Computed values

| Crystal | Space group | Method | Remark | Result |
|---|---|---|---|---|
| rhombohedral Al2GaAs3 | No. 146 | PBEsol | doubtful | total (electronic + ionic) dielectric constant 12.6 |
| NaLi2PBr6 | R-3 | PBEsol | - | orientationally averaged effective hole mass (harmonic average) 2.516 m₀; modulus of rigidity (Hill average) 9.21 GPa; VRH Young's modulus 22.98 GPa; elastic stiffness c11 41.12 GPa; elastic stiffness c12 11.97 GPa |